Calculations on triclinic BiPF₁₀ (P1̄, #2) (+3% biaxial strain in (010), no Poisson relaxation) with HSE06@PBE yield a calculated band gap of 3.89 eV.
Calculations on tetragonal ZrO₂ (uniaxially strained by +1% along [100]) with DFT-PBEsol yield a static permittivity of 57.8. Experiment gives unstrained ZrO2 (tetragonal, P42/nmc) a static permittivity of 26 (ceramic, 298 K, at 100 kHz).